DFT results

| compound | symmetry | functional | energy of mixing from TaCo3Al2 and TaNi3Al2 in the P4/mmm structure [meV/atom] |
|---|---|---|---|
| Ta2Co3Ni3Al4 | I4/mmm | DFT-r2SCAN | 13.68 |
| Ta₂CoNi₅Al₄ | I4/mmm, no. 139 | DFT-r2SCAN | 8.968 |